formula & system & functional & remark & scatter (1σ) of the core-level Ga 2p binding-energy shift (over 7 sites where that is Ga) [eV] \\
\hline
amorphous InGaZnO4 of low density (5.24 g/cm³) & metal atom (of those within 4 Å) whose 1s level changes most at an O vacancy (charge +2) & r²SCAN ΔSCF & not checked against measurements; a learned potential made the glass; some sites include a lasting rearrangement of the glass & 0.66 \\